{"compound": "ScRuP", "space_group": "P-62m", "method": "DFT (r2SCAN)", "imaginary dielectric function ε_2 (interband only) at 3 eV": 19, "imaginary dielectric function ε_2 (interband only) at 5 eV": 9.3}
{"compound": "hexagonal MgPdSn", "space_group": "P-62m, No. 189", "method": "DFT (r2SCAN)", "imaginary dielectric function ε_2 (interband only) at 0.5 eV": 64, "imaginary dielectric function ε_2 (interband only) at 0.75 eV": 50, "imaginary dielectric function ε_2 (interband only) at 1 eV": 51, "imaginary dielectric function ε_2 (interband only) at 1.25 eV": 23, "imaginary dielectric function ε_2 (interband only) at 1.5 eV": 26, "imaginary dielectric function ε_2 (interband only) at 2 eV": 16}
{"compound": "Sr4Zn2Ga", "space_group": "R-3m", "method": "DFT (r2SCAN)", "imaginary dielectric function ε_2 (interband only) at 0.5 eV": 64, "imaginary dielectric function ε_2 (interband only) at 0.75 eV": 56, "imaginary dielectric function ε_2 (interband only) at 1 eV": 39, "imaginary dielectric function ε_2 (interband only) at 1.25 eV": 26, "imaginary dielectric function ε_2 (interband only) at 1.5 eV": 16, "imaginary dielectric function ε_2 (interband only) at 2 eV": 9.5}
{"compound": "Hf2TaRh5", "space_group": "Pbam", "method": "DFT (r2SCAN)", "imaginary dielectric function ε_2 (interband only) at 3 eV": 18, "imaginary dielectric function ε_2 (interband only) at 5 eV": 16}
{"compound": "cubic Ta6VAl", "space_group": "Pm-3, No. 200", "method": "DFT (r2SCAN)", "imaginary dielectric function ε_2 (interband only) at 3 eV": 16, "imaginary dielectric function ε_2 (interband only) at 5 eV": 11}
{"compound": "Ni8GeAs2", "space_group": "C2/m", "method": "DFT (r2SCAN)", "imaginary dielectric function ε_2 (interband only) at 3 eV": 10, "imaginary dielectric function ε_2 (interband only) at 5 eV": 7.4}
{"compound": "CaAgIn6", "space_group": "P4/mmm", "method": "DFT (r2SCAN)", "imaginary dielectric function ε_2 (interband only) at 3 eV": 11, "imaginary dielectric function ε_2 (interband only) at 5 eV": 2.6}
{"compound": "hexagonal HfNiAl", "space_group": "P-62m, No. 189", "method": "DFT (r2SCAN)", "imaginary dielectric function ε_2 (interband only) at 3 eV": 16, "imaginary dielectric function ε_2 (interband only) at 5 eV": 8.9}
{"compound": "tetragonal HfCu4Zn5", "space_group": "P4/mmm, No. 123", "method": "DFT (r2SCAN)", "imaginary dielectric function ε_2 (interband only) at 3 eV": 10, "imaginary dielectric function ε_2 (interband only) at 5 eV": 6.4}
{"compound": "monoclinic Sr2Pd", "space_group": "C2/m, No. 12", "method": "r²SCAN+rVV10", "imaginary dielectric function ε_2 (interband only) at 3 eV": 4.8, "imaginary dielectric function ε_2 (interband only) at 5 eV": 2.7}
{"compound": "monoclinic Mg8Ir2Ga", "space_group": "C2/m, No. 12", "method": "DFT (r2SCAN)", "imaginary dielectric function ε_2 (interband only) at 3 eV": 12, "imaginary dielectric function ε_2 (interband only) at 5 eV": 4.8}
{"compound": "tetragonal HfZrPd", "space_group": "P4/mmm, No. 123", "method": "DFT (r2SCAN)", "imaginary dielectric function ε_2 (interband only) at 3 eV": 17, "imaginary dielectric function ε_2 (interband only) at 5 eV": 11}
{"compound": "tetragonal ZrCu2Ge2", "space_group": "I4/mmm, No. 139", "method": "DFT (r2SCAN)", "imaginary dielectric function ε_2 (interband only) at 3 eV": 12, "imaginary dielectric function ε_2 (interband only) at 5 eV": 9.2}
{"compound": "tetragonal MgZr3Pd12", "space_group": "P4/mmm, No. 123", "method": "DFT (r2SCAN)", "imaginary dielectric function ε_2 (interband only) at 3 eV": 17, "imaginary dielectric function ε_2 (interband only) at 5 eV": 8.3}
{"compound": "tetragonal NiPt4Cu", "space_group": "P4/mmm, No. 123", "method": "DFT (r2SCAN)", "imaginary dielectric function ε_2 (interband only) at 3 eV": 11, "imaginary dielectric function ε_2 (interband only) at 5 eV": 5.1}
{"compound": "tetragonal Nb2CoPt", "space_group": "P4/mmm, No. 123", "method": "DFT (r2SCAN)", "imaginary dielectric function ε_2 (interband only) at 0.5 eV": 49, "imaginary dielectric function ε_2 (interband only) at 0.75 eV": 45, "imaginary dielectric function ε_2 (interband only) at 1 eV": 49, "imaginary dielectric function ε_2 (interband only) at 1.25 eV": 45, "imaginary dielectric function ε_2 (interband only) at 1.5 eV": 35, "imaginary dielectric function ε_2 (interband only) at 2 eV": 25}
{"compound": "cubic Mg4Ir7Si6", "space_group": "Im-3m, No. 229", "method": "DFT (r2SCAN)", "imaginary dielectric function ε_2 (interband only) at 0.5 eV": 46, "imaginary dielectric function ε_2 (interband only) at 0.75 eV": 24, "imaginary dielectric function ε_2 (interband only) at 1 eV": 18, "imaginary dielectric function ε_2 (interband only) at 1.25 eV": 13, "imaginary dielectric function ε_2 (interband only) at 1.5 eV": 12, "imaginary dielectric function ε_2 (interband only) at 2 eV": 13}
{"compound": "monoclinic MgIrGa3", "space_group": "P21/m, No. 11", "method": "DFT (r2SCAN)", "imaginary dielectric function ε_2 (interband only) at 3 eV": 17, "imaginary dielectric function ε_2 (interband only) at 5 eV": 9.1}
{"compound": "Cs3Tl2MgBr9", "space_group": "P-3m1", "method": "r²SCAN+rVV10", "imaginary dielectric function ε_2 (interband only) at 3 eV": 1.2, "imaginary dielectric function ε_2 (interband only) at 5 eV": 0.50}
{"compound": "tetragonal Sr2IrZn3Ge4", "space_group": "P-4m2, No. 115", "method": "DFT (r2SCAN)", "imaginary dielectric function ε_2 (interband only) at 0.5 eV": 77, "imaginary dielectric function ε_2 (interband only) at 0.75 eV": 37, "imaginary dielectric function ε_2 (interband only) at 1 eV": 37, "imaginary dielectric function ε_2 (interband only) at 1.25 eV": 21, "imaginary dielectric function ε_2 (interband only) at 1.5 eV": 14, "imaginary dielectric function ε_2 (interband only) at 2 eV": 8.4}
{"compound": "tetragonal NiRhCu6", "space_group": "P4/mmm, No. 123", "method": "DFT (r2SCAN)", "imaginary dielectric function ε_2 (interband only) at 0.5 eV": 78, "imaginary dielectric function ε_2 (interband only) at 0.75 eV": 48, "imaginary dielectric function ε_2 (interband only) at 1 eV": 37, "imaginary dielectric function ε_2 (interband only) at 1.25 eV": 25, "imaginary dielectric function ε_2 (interband only) at 1.5 eV": 21, "imaginary dielectric function ε_2 (interband only) at 2 eV": 18}
{"compound": "orthorhombic TbNiGe2", "space_group": "Cmcm, No. 63", "method": "DFT (r2SCAN)", "imaginary dielectric function ε_2 (interband only) at 0.5 eV": 49, "imaginary dielectric function ε_2 (interband only) at 0.75 eV": 32, "imaginary dielectric function ε_2 (interband only) at 1 eV": 22, "imaginary dielectric function ε_2 (interband only) at 1.25 eV": 21, "imaginary dielectric function ε_2 (interband only) at 1.5 eV": 18, "imaginary dielectric function ε_2 (interband only) at 2 eV": 16}
{"compound": "HoTiGe", "space_group": "P4/nmm", "method": "DFT (r2SCAN)", "imaginary dielectric function ε_2 (interband only) at 3 eV": 12, "imaginary dielectric function ε_2 (interband only) at 5 eV": 8.0}
{"compound": "cubic CoIrZnGe", "space_group": "F-43m, No. 216", "method": "DFT (r2SCAN)", "imaginary dielectric function ε_2 (interband only) at 0.5 eV": 33, "imaginary dielectric function ε_2 (interband only) at 0.75 eV": 20, "imaginary dielectric function ε_2 (interband only) at 1 eV": 19, "imaginary dielectric function ε_2 (interband only) at 1.25 eV": 23, "imaginary dielectric function ε_2 (interband only) at 1.5 eV": 29, "imaginary dielectric function ε_2 (interband only) at 2 eV": 22}
{"compound": "YZrTe3", "space_group": "C2/m", "method": "r²SCAN+rVV10", "imaginary dielectric function ε_2 (interband only) at 3 eV": 8.0, "imaginary dielectric function ε_2 (interband only) at 5 eV": 7.7}
{"compound": "tetragonal CaLaGa2", "space_group": "P4/mmm, No. 123", "method": "DFT (r2SCAN)", "imaginary dielectric function ε_2 (interband only) at 3 eV": 9.6, "imaginary dielectric function ε_2 (interband only) at 5 eV": 3.4}
{"compound": "ScZr2Ir", "space_group": "Immm", "method": "DFT (r2SCAN)", "imaginary dielectric function ε_2 (interband only) at 0.5 eV": 51, "imaginary dielectric function ε_2 (interband only) at 0.75 eV": 44, "imaginary dielectric function ε_2 (interband only) at 1 eV": 29, "imaginary dielectric function ε_2 (interband only) at 1.25 eV": 26, "imaginary dielectric function ε_2 (interband only) at 1.5 eV": 25, "imaginary dielectric function ε_2 (interband only) at 2 eV": 24}
{"compound": "ScZr3Ru4", "space_group": "Pmmm", "method": "DFT (r2SCAN)", "imaginary dielectric function ε_2 (interband only) at 0.5 eV": 15, "imaginary dielectric function ε_2 (interband only) at 0.75 eV": 18, "imaginary dielectric function ε_2 (interband only) at 1 eV": 13, "imaginary dielectric function ε_2 (interband only) at 1.25 eV": 22, "imaginary dielectric function ε_2 (interband only) at 1.5 eV": 27, "imaginary dielectric function ε_2 (interband only) at 2 eV": 22}
{"compound": "cubic TaMnRu2", "space_group": "Fm-3m, No. 225", "method": "DFT (r2SCAN)", "imaginary dielectric function ε_2 (interband only) at 3 eV": 27, "imaginary dielectric function ε_2 (interband only) at 5 eV": 14}
{"compound": "tetragonal LaHfIr2Al", "space_group": "I-4m2, No. 119", "method": "DFT (r2SCAN)", "imaginary dielectric function ε_2 (interband only) at 0.5 eV": 46, "imaginary dielectric function ε_2 (interband only) at 0.75 eV": 54, "imaginary dielectric function ε_2 (interband only) at 1 eV": 34, "imaginary dielectric function ε_2 (interband only) at 1.25 eV": 21, "imaginary dielectric function ε_2 (interband only) at 1.5 eV": 18, "imaginary dielectric function ε_2 (interband only) at 2 eV": 13}
{"compound": "orthorhombic LaMgCu", "space_group": "Pmma, No. 51", "method": "DFT (r2SCAN)", "imaginary dielectric function ε_2 (interband only) at 3 eV": 8.4, "imaginary dielectric function ε_2 (interband only) at 5 eV": 5.4}
{"compound": "cubic NiPtZnAl", "space_group": "F-43m, No. 216", "method": "DFT (r2SCAN)", "imaginary dielectric function ε_2 (interband only) at 3 eV": 8.6, "imaginary dielectric function ε_2 (interband only) at 5 eV": 6.3}